InGaZnO4 (amorphous), O atom (neighbours Ga at 1.81 Å (which has 4 O), Ga at 1.86 Å (4 O), In at 2.23 Å (6 O); 2.62 Å from the defect) at an O vacancy (charge +2; the missing O was bonded to 1 In, 1 Ga and 2 Zn; nearest metals Zn at 1.9 Å, Ga at 2.1 Å, Zn at 2.5 Å, In at 3.0 Å and Ga at 3.1 Å); r²SCAN (remark: such values missed their lab check; a learned potential made the glass); quadrupole coupling C_Q of ¹⁷O 5.15 MHz; field-gradient asymmetry η 0.58
amorphous In-Ga-Zn-O (In:Ga:Zn = 1:1:2), O atom (bonded to 2 Ga and 2 Zn; 3.73 Å from the defect) at interstitial H (charge -1; as a hydroxyl; nearest metals Zn at 2.5 Å, Zn at 2.6 Å, Ga at 2.9 Å, In at 3.4 Å and Ga at 3.5 Å); LAK on r2SCAN geometries (remark: such values missed their lab check; a learned potential made the glass; metals trap two of the electrons, and in HSE06 such forms are almost never as stable as charge +1); quadrupole coupling C_Q of ¹⁷O -1.82 MHz
amorphous In-Ga-Zn-O (In:Ga:Zn = 2:1:2), O atom (bonded to 1 In, 1 Ga and 1 Zn; 2.89 Å from the defect) at an O vacancy (charge 0; the missing O was bonded to 1 In, 1 Ga and 1 Zn; nearest metals Zn at 1.7 Å, In at 1.8 Å, Ga at 2.4 Å, Zn at 2.9 Å and In at 3.2 Å); LAK on r2SCAN geometries (remark: such values missed their lab check; a learned potential made the glass); quadrupole coupling C_Q of ¹⁷O 4.40 MHz
amorphous In-Ga-Zn oxide (In:Ga:Zn = 1:2:1), O atom (bonded to 1 In, 1 Ga and 1 Zn; to 1 In, 1 Ga and 2 Zn without the defect; 3.61 Å from the defect) at an O vacancy holding one H (charge -1; as H on metal; the missing O was bonded to 1 In, 1 Ga and 1 Zn; nearest metals In at 2.0 Å, Zn at 2.1 Å, Ga at 2.6 Å, Ga at 3.2 Å and Zn at 3.5 Å); HSE06 on r2SCAN geometries (remark: such values missed their lab check; a learned potential made the glass; metals trap two of the electrons, and in HSE06 such forms are almost never as stable as charge +1; includes a lasting rearrangement of the glass); quadrupole coupling C_Q of ¹⁷O 2.62 MHz
amorphous In-Ga-Zn oxide (In:Ga:Zn = 3:1:2), O atom (bonded to 3 In; 3.53 Å from the defect) at interstitial H (charge -1; as H on metal; nearest metals Zn at 1.7 Å, Zn at 1.7 Å, In at 3.0 Å, In at 3.2 Å and Ga at 3.3 Å); LAK on r2SCAN geometries (remark: such values missed their lab check; a learned potential made the glass; the structure isn't a minimum in HSE06; usually not the lowest form at this charge; includes a lasting rearrangement of the glass); quadrupole coupling C_Q of ¹⁷O 5.52 MHz
amorphous In-Ga-Zn-O (In:Ga:Zn = 1:4:1), O atom (bonded to 2 In and 2 Ga; 3.22 Å from the defect) at interstitial H (charge -1; as H on metal; nearest metals In at 1.9 Å, In at 2.0 Å, Zn at 2.8 Å, In at 2.9 Å and Ga at 3.2 Å); LAK on r2SCAN geometries (remark: such values missed their lab check; a learned potential made the glass; usually not the lowest form at this charge); quadrupole coupling C_Q of ¹⁷O 2.09 MHz
amorphous In-Ga-Zn-O (In:Ga:Zn = 2:1:1), O atom (bonded to 2 In and 1 Ga at 1.84 to 2.17 Å), defect-free, melt-quenched sample 1; HSE06 on r2SCAN geometries (remark: such values missed their lab check; a learned potential made the glass); quadrupole coupling C_Q of ¹⁷O 6.23 MHz
amorphous In-Ga-Zn-O (In:Ga:Zn = 4:1:1), O atom (bonded to 3 In and 1 Zn at 2.01 to 2.27 Å), defect-free, melt-quenched sample 3; HSE06 on r2SCAN geometries (remark: such values missed their lab check; a learned potential made the glass); quadrupole coupling C_Q of ¹⁷O 3.00 MHz
amorphous In-Ga-Zn-O (In:Ga:Zn = 1:3:2), O atom (neighbours Ga at 1.85 Å (which has 4 O), Ga at 1.88 Å (4 O), In at 2.12 Å (5 O); 2.57 Å from the defect) at an O vacancy (charge 0; the missing O was bonded to 1 In, 1 Ga and 1 Zn; nearest metals Zn at 1.5 Å, Ga at 1.6 Å, In at 2.5 Å, Ga at 3.1 Å and Ga at 3.1 Å); r²SCAN (remark: such values missed their lab check; a learned potential made the glass); quadrupole coupling C_Q of ¹⁷O 5.67 MHz; field-gradient asymmetry η 0.57
indium gallium oxide (amorphous, 1 In per 2 Ga), O atom (bonded to 2 In and 1 Ga at 1.82 to 2.15 Å) (the lower in coupling of 2 such), defect-free, melt-quenched sample 2; r2SCAN with semicore states (remark: such values missed their lab check; a learned potential made the glass); quadrupole coupling C_Q of ¹⁷O 4.07 MHz
amorphous Ga-Zn oxide (Ga:Zn = 1:2), O atom (bonded to 1 Ga and 2 Zn; 3.35 Å from the defect) at interstitial H (charge -1; as a hydroxyl; nearest metals Zn at 2.5 Å, Zn at 2.7 Å, Zn at 2.8 Å, Ga at 2.9 Å and Ga at 3.0 Å); r²SCAN (remark: such values missed their lab check; a learned potential made the glass; it may ionize in a larger cell; metals trap two of the electrons, and in HSE06 such forms are almost never as stable as charge +1); quadrupole coupling C_Q of ¹⁷O 5.08 MHz; field-gradient asymmetry η 0.04
indium zinc oxide (amorphous, 1 In per 3 Zn), O atom (bonded to 2 In and 2 Zn at 1.96 to 2.18 Å), defect-free, melt-quenched sample 4; r2SCAN with semicore states (remark: such values missed their lab check; a learned potential made the glass); quadrupole coupling C_Q of ¹⁷O -2.88 MHz
amorphous In-Ga-Zn-O (In:Ga:Zn = 2:2:1), O atom (bonded to 1 In, 1 Ga and 2 Zn; to 1 Ga and 2 Zn without the defect; 3.37 Å from the defect) at interstitial H (charge -1; as a hydroxyl; nearest metals Zn at 2.3 Å, Ga at 2.4 Å, Ga at 2.4 Å, In at 2.8 Å and In at 2.9 Å); LAK on r2SCAN geometries (remark: such values missed their lab check; a learned potential made the glass; it may ionize in a larger cell; metals trap two of the electrons, and in HSE06 such forms are almost never as stable as charge +1); quadrupole coupling C_Q of ¹⁷O 2.55 MHz
amorphous In-Ga-Zn-O (In:Ga:Zn = 10:1:1), O atom (bonded to 3 In and 1 Zn; 3.16 Å from the defect) at an O vacancy (charge +2; the missing O was bonded to 3 In; nearest metals In at 2.1 Å, In at 2.3 Å, In at 2.5 Å, In at 2.9 Å and In at 3.4 Å); r²SCAN (remark: such values missed their lab check; a learned potential made the glass); quadrupole coupling C_Q of ¹⁷O -2.62 MHz; field-gradient asymmetry η 0.31
indium zinc oxide (amorphous, 1 In per 1 Zn), O atom (bonded to 2 In and 1 Zn at 1.89 to 2.14 Å), defect-free, melt-quenched sample 2; r2SCAN with semicore states (remark: such values missed their lab check; a learned potential made the glass); quadrupole coupling C_Q of ¹⁷O 6.33 MHz
amorphous In-Ga-Zn oxide (In:Ga:Zn = 3:2:1), O atom (bonded to 2 In and 1 Ga; 3.64 Å from the defect) at interstitial H (charge -1; as H on metal; nearest metals In at 1.7 Å, Zn at 2.8 Å, In at 3.1 Å, Ga at 3.2 Å and Ga at 3.2 Å); LAK on r2SCAN geometries (remark: such values missed their lab check; a learned potential made the glass; usually not the lowest form at this charge); quadrupole coupling C_Q of ¹⁷O 5.23 MHz